Computed values

Calculations on V3Zn (Pm-3m, no. 221) (spins ferromagnetic) with LDA (remark: doubtful: it includes the strain energy of another functional's geometry) yield a formation energy of 0.07 eV per atom.

Calculations on BaIrRh2In4 (R-3m, no. 166) (+4.5% biaxial strain in the (11-20) plane, other dimensions held) with r²SCAN yield a mean distance to the nearest neighbour of 2.881 Å, a shortest distance from Ir to its first shell of neighbours of 2.786 Å and a longest distance from Ir to its first shell of neighbours of 2.892 Å.

With PBEsol, we obtain for MgPt2Al (P4/mmm, no. 123) (-0.5% uniaxial strain along [001]) a volume of 14.8 Å³ per atom.

With WC, we obtain for delta-WN (P-6m2) (+2.25% shear strain between [0001] and [1-100]) a density of states within about 0.2 eV of the Fermi level of 0.514 states/eV per atom and a mean Fermi velocity of 7.002 10⁵ m/s.